Within r2SCAN+rVV10, a lone W adatom on the Ni-alloyed Cu(100) surface, with Ni in 25% of top-layer sites (remark: functionals disagree on its spin; the added element's arrangement is assumed) is found to have an energy change on exchange with a surface atom of -1.118 eV.